Simulation summary

crystal; space group; theory; spectral width of the indefinite-permittivity range [eV]; average interband ε₂ between 800 and 2500 nm
LiCaPt2Si2; P-3m1; r2SCAN meta-GGA; 0.52; 16